{"compound": "alpha′-Ag3In", "method": "GGA-PBE", "remark": "doubtful", "density of states N(E) averaged over approximately E_F ± 0.4 eV [states/eV per atom]": 0.308}
{"compound": "TiAlN2", "space_group": "P3m1", "system": "(11-20) facet, 9.5 Å slab", "method": "LDA", "calculated band gap [eV]": 0.00}
{"compound": "CsCdF3", "space_group": "R-3m", "system": "strontium at the cesium position, (111) biaxial strain ε_∥ = +3% (ordered-cell indexing), 1 of 8 sublattice sites", "method": "PET-OMat-S (machine-learned potential)", "energy of substitution [eV]": -1.79}
{"compound": "Co3Ni2", "space_group": "C2/m", "system": "(001) facet, 3.9 Å slab", "method": "GGA-PBEsol", "surface energy per unit area [J m-2]": 2.99}
{"compound": "HfTiNi2Sn2", "space_group": "Pmn21", "system": "(110) facet, 7.6 Å slab", "method": "WC", "remark": "doubtful: it includes the strain energy of another functional's geometry", "surface energy per unit area [J m-2]": 2.35}
{"compound": "Zr2Ga", "space_group": "I4/mcm", "system": "Ge substituting for Ga, 12.5% Ge", "method": "GGA-PBEsol", "density of states N(E) averaged over approximately E_F ± 0.4 eV [states/eV per atom]": 0.917}
{"compound": "Cd2BrCl3", "space_group": "Fmm2", "method": "PBE+D3(BJ)", "density ρ [g/cm³]": 3.802, "mean nearest-neighbor separation [Å]": 2.517, "a [Å]": 8.037, "lattice parameter b [Å]": 8.174, "cell parameter along the c axis [Å]": 10.93, "Cl–neighbour distance averaged over the 2 closest atoms [Å]": 2.498}
{"compound": "CdZnSe2", "space_group": "P3m1", "system": "(11-20) surface, 6.2 Å film", "method": "GGA-PBEsol", "VBM depth below vacuum [eV]": 5.86}